Calculated properties

formula; space group; system; theory; remark; result
wurtzite GaN; P63mc; Mn on Ga's site next to a vacancy of N, net spin 4 μB at charge +1 and 5 μB at charge 0, in a metastable form at charge +1; r2SCAN + one-dimensional multiphonon theory with HSE06 coupling; "other routes probably dominate; such values missed their lab check badly, and real capture can be far faster"; direct multiphonon capture cross-section at 300 K (electron capture at charge +1) 1.2e-18 cm²
alpha-Al2O3; -; Mo_i center, net spin 1 μB at charge +1 and 0 μB at charge 0; HSE06 + one-dimensional multiphonon theory; "other routes probably dominate; depends on where the coupling is taken; such values missed their lab check badly, and real capture can be far faster"; "direct multiphonon capture cross-section at 300 K (electron capture at charge +1) 1.8e-17 cm²; direct multiphonon capture cross-section at 150 K (electron capture at charge +1) 3.1e-17 cm²; direct multiphonon capture cross-section at 450 K (electron capture at charge +1) 1.7e-17 cm²; direct multiphonon capture coefficient at 300 K (electron capture at charge +1) 3.5e-10 cm³/s; activation energy of the capture cross-section near 300 K (electron capture at charge +1) -0.01 eV"
4H-SiC; P63mc; Al on Si's site next to a vacancy of Si, on the hexagonal site of Si and the quasi-cubic site of Si, net spin 1 μB at charge 0 and 2 μB at charge -1, in a metastable form at charge 0; HSE06 + one-dimensional multiphonon theory; "the same atoms are lower as another defect; may be a broken-symmetry spin state; the spin is unsure; the pair isn't bound at some charges; other routes probably dominate; such values missed their lab check badly, and real capture can be far faster"; "direct multiphonon capture cross-section at 300 K (hole capture at charge -1) 1.6e-15 cm²; direct multiphonon capture cross-section at 150 K (hole capture at charge -1) 2.7e-15 cm²; direct multiphonon capture cross-section at 450 K (hole capture at charge -1) 1.3e-15 cm²; direct multiphonon capture coefficient at 300 K (hole capture at charge -1) 1.4e-08 cm³/s; activation energy of the capture cross-section near 300 K (hole capture at charge -1) -0.02 eV"